Calculated properties

K4CdAs2 (R-3m, #166), Sr incorporated on the K sublattice (10-fold site), 1 in 16; DFT-r2SCAN; lattice constant a: 5.767 Å; c lattice constant: 27.61 Å; mean dopant–neighbour distance over the 10 closest atoms: 3.708 Å; volumetric strain based on volume per atom: -1.546 %
rhombohedral Sb (R-3m); DFT-PBEsol; lattice constant a: 4.324 Å; c lattice constant: 11.04 Å; ρ: 6.785 g/cm^3; mean distance to the closest neighbouring atom: 2.933 Å; shortest interatomic distance: 2.933 Å [measured: a = 4.307, c = 11.273 Å (trigonal), density = 6.68 g/cm³ (α)]
MoWS4 (P-6m2, #187), Sc incorporated on the Mo sublattice, under -0.5% of biaxial strain in the (0001) plane, 25% Sc; PBE+D3(BJ); lattice constant a: 3.136 Å; c lattice constant: 12.06 Å; mean dopant–neighbour distance over the 6 closest atoms: 2.455 Å; volumetric strain based on volume per atom: -0.649 %
3R-CaSi2 (R-3m, #166), As incorporated on the Si sublattice, 1 in 32; DFT-r2SCAN; lattice constant a: 3.834 Å; c lattice constant: 15.85 Å; mean dopant–neighbour distance over the 3 closest atoms: 2.477 Å; volumetric strain based on volume per atom: -0.045 %
CoAgCu (I4mm, #107); DFT (LDA); lattice constant a: 2.611 Å; c lattice constant: 10.95 Å; ρ: 10.25 g/cm^3; mean distance to the closest neighbouring atom: 2.495 Å; shortest interatomic distance: 2.437 Å
Pb4SnSe5 (R-3m); DFT-PBEsol; lattice constant a: 4.292 Å; c lattice constant: 52.60 Å; ρ: 7.969 g/cm^3; mean distance to the closest neighbouring atom: 3.028 Å; shortest interatomic distance: 2.987 Å
ScSbSeTe2, Sn substituting for Sb in a sheet, 1 in 7; DFT-r2SCAN; lattice constant a: 4.121 Å; thickness excluding van der Waals radii: 7.100 Å; mean dopant–neighbour distance over the 3 closest atoms: 2.940 Å; change in the in-plane area per atom: -1.217 %
CoP3 skutterudite, Zn incorporated on the Co sublattice, 25% Zn; DFT-PBEsol; lattice constant a: 7.775 Å; mean dopant–neighbour distance over the 6 closest atoms: 2.409 Å; volumetric strain based on volume per atom: 5.430 %
SnSiO4 (Pc); DFT-PBEsol; lattice constant a: 5.231 Å; b: 5.326 Å; c lattice constant: 9.097 Å; ρ: 3.375 g/cm^3; mean distance to the closest neighbouring atom: 1.686 Å; lattice parameter β (conventional cell): 125.1 degrees
CuAlNBr (I2_12_12_1, #24), under +1.6% of biaxial strain in the (001) plane (on the ordered crystal's own axes); DFT-PBEsol; lattice constant a: 4.914 Å; b: 4.972 Å; c lattice constant: 10.79 Å
CaIrO3-type NaMgF3, Ga incorporated on the Mg sublattice, 16.7% Ga; DFT-PBEsol; lattice constant a: 3.036 Å; b: 10.13 Å; c lattice constant: 7.417 Å; mean dopant–neighbour distance over the 6 closest atoms: 2.118 Å; volumetric strain based on volume per atom: 2.609 %
α-quartz GeO2 (P3221), N substituting for O, 5.56% N; DFT-PBEsol; lattice constant a: 4.963 Å; c lattice constant: 5.710 Å; mean dopant–neighbour distance over the 2 closest atoms: 1.853 Å; volumetric strain based on volume per atom: 0.076 %
YTi2Ga4 (I4/mmm, #139), Al incorporated on the Ga sublattice, 1 in 16; DFT-r2SCAN; lattice constant a: 6.722 Å; c lattice constant: 5.451 Å; mean dopant–neighbour distance over the 9 closest atoms: 2.789 Å; volumetric strain based on volume per atom: 0.172 %
Li2Ag3Au3 (P-6m2); DFT-PBEsol; lattice constant a: 5.618 Å; c lattice constant: 4.703 Å
MgZnGe2O6 (R3); DFT-PBE; lattice constant a: 5.025 Å; c lattice constant: 14.02 Å
C15 HfV2 (Fd-3m, #227), Y incorporated on the Hf sublattice, 1 in 8; DFT-PBEsol; lattice constant a: 7.270 Å; mean dopant–neighbour distance over the 16 closest atoms: 3.153 Å; volumetric strain based on volume per atom: 2.345 %
ScInN2 (P-6m2); DFT-PBEsol; lattice constant a: 3.723 Å; c lattice constant: 4.646 Å
CdZnSe2 (P3m1, #156); DFT-PBEsol; lattice constant a: 4.128 Å; c lattice constant: 13.69 Å
Mg2ZnSTe2 (P3m1, #156); DFT-r2SCAN; lattice constant a: 4.296 Å; c lattice constant: 10.69 Å
In2GaAs3 (I-4m2, #119); DFT (LDA); lattice constant a: 4.159 Å; c lattice constant: 17.70 Å
PdCu3 (R-3m), Zn substituting for Pd, under -1% of biaxial strain in the (111) plane, 25% Zn; DFT-PBEsol; lattice constant a: 5.117 Å; c lattice constant: 6.344 Å; mean dopant–neighbour distance over the 12 closest atoms: 2.552 Å; volumetric strain based on volume per atom: -0.607 %
Ca2AuAs (Immm, #71), Na incorporated on the Ca sublattice, under -3% of biaxial strain in the (110) plane (on the ordered crystal's own axes), 6.25% Na; DFT-PBEsol; lattice constant a: 4.904 Å; b: 5.129 Å; c lattice constant: 6.936 Å; mean dopant–neighbour distance over the 14 closest atoms: 3.243 Å; volumetric strain based on volume per atom: -0.464 %
Ba3CaRu2O9 (P-3m1); DFT-PBEsol; lattice constant a: 5.756 Å; c lattice constant: 7.080 Å
W2SSe2Te (P3m1, #156); r2SCAN+D3(BJ); lattice constant a: 3.319 Å; c lattice constant: 13.20 Å
zinc blende GaSb (F-43m, #216); DFT (LDA); lattice constant a: 6.056 Å; ρ: 5.727 g/cm^3; mean distance to the closest neighbouring atom: 2.622 Å; average distance from Ga to its 4 nearest neighbors: 2.622 Å [measured: a = 6.096 Å (zincblende, 298 K), density = 5610 kg/m³ (zincblende, 298 K)]
body-centered cubic Mo, substitutional Nb dopant, 1 in 32; DFT (LDA); lattice constant a: 3.114 Å; mean dopant–neighbour distance over the 8 closest atoms: 2.713 Å; volumetric strain based on volume per atom: 0.366 %
NiH (Fm-3m, #225); DFT-PBE; lattice constant a: 3.722 Å; ρ: 7.690 g/cm^3; mean distance to the closest neighbouring atom: 1.861 Å; shortest interatomic distance: 1.861 Å [measured: a = 3.725 Å (β, fcc)]
6H-ZnS, Mg incorporated on the Zn sublattice (site 2 of 3), 1 in 18; DFT-r2SCAN; lattice constant a: 3.817 Å; c lattice constant: 18.73 Å; mean dopant–neighbour distance over the 4 closest atoms: 2.417 Å; volumetric strain based on volume per atom: 0.871 %
LaCoSi, (100) film, about 8 Å thick (on the ordered crystal's own axes); DFT-PBEsol; lattice constant a: 3.994 Å; b: 7.178 Å; mean distance to the closest neighbouring atom: 2.437 Å; thickness excluding van der Waals radii: 6.333 Å
GaAs (P3m1, #156); DFT-PBE; lattice constant a: 4.066 Å; c lattice constant: 6.698 Å
wurtzite AlP, Te incorporated on the P sublattice, 1 in 18; DFT-PBE; lattice constant a: 3.925 Å; c lattice constant: 6.373 Å; mean dopant–neighbour distance over the 4 closest atoms: 2.681 Å; volumetric strain based on volume per atom: 1.815 %
Mg2SiO4 (I4_1/amd, #141); DFT-PBEsol; lattice constant a: 5.711 Å; c lattice constant: 8.076 Å